r2SCAN run on CaCuIn2 (Cmcm), (010) surface (remark: on (010), with the saddle 0.52 eV below the gas) finished: r2SCAN CO2(g) dissociative chemisorption barrier = 0.00 eV
r2SCAN run on CeCu2Si (Cmcm, no. 63), (131) face (remark: on (131), with the saddle 1.40 eV below the gas) finished: r2SCAN CO2(g) dissociative chemisorption barrier = 0.00 eV
r2SCAN run on Cu8Si (I4/mmm), (301) surface (remark: on (301), C next to Cu, O to Si) finished: r2SCAN CO2(g) dissociative chemisorption barrier = 1.082 eV
r2SCAN run on Cu15Si4 (I-43d, no. 220), (111) face (remark: on the Cu6Si side of (111), C next to Cu, O to Si) finished: r2SCAN CO2(g) dissociative chemisorption barrier = 0.694 eV
r2SCAN run on alpha-WSi2, (001) face (remark: on (001), C next to W, O to Si) finished: r2SCAN CO2(g) dissociative chemisorption barrier = 0.479 eV, DFT-r2SCAN reaction barrier for CO2 dissociation from the adsorbed molecular precursor = 1.47 eV, r2SCAN saddle-point energy for CO2 dissociation = 0.48 eV
r2SCAN run on Cu2GeSe2S (Imm2), (101) surface (remark: on the Cu2Ge side of (101), C next to Cu, O to Ge) finished: r2SCAN CO2(g) dissociative chemisorption barrier = 1.52 eV, r2SCAN final-state (FS) energy of CO2 split into neighbouring adsorbates = 1.13 eV
r2SCAN run on zinc blende GaSb (F-43m, no. 216), (110) face (remark: on (110), C next to Ga, O to Ga and Sb) finished: r2SCAN CO2(g) dissociative chemisorption barrier = 1.75 eV, r2SCAN final-state (FS) energy of CO2 split into neighbouring adsorbates = 0.97 eV
r2SCAN run on MgPd2Sn2 (Pmmn, no. 59), (101) face (remark: on (101), nearest to Mg and Pd) finished: r2SCAN CO2(g) dissociative chemisorption barrier = 0.68 eV, DFT-r2SCAN reaction barrier for CO2 dissociation from the adsorbed molecular precursor = 1.36 eV, r2SCAN saddle-point energy for CO2 dissociation = 0.68 eV, r2SCAN final-state (FS) energy of CO2 split into neighbouring adsorbates = 0.05 eV
r2SCAN run on MnCo7 (Fm-3m, no. 225), (111) face (remark: on the MnCo3 side of (111), with the saddle 0.25 eV below the gas) finished: r2SCAN CO2(g) dissociative chemisorption barrier = 0.00 eV
r2SCAN run on ErAu2 (I4/mmm, no. 139), (110) face (remark: on (110), next to Er) finished: r2SCAN CO2(g) dissociative chemisorption barrier = 0.522 eV, DFT-r2SCAN reaction barrier for CO2 dissociation from the adsorbed molecular precursor = 1.00 eV, r2SCAN saddle-point energy for CO2 dissociation = 0.52 eV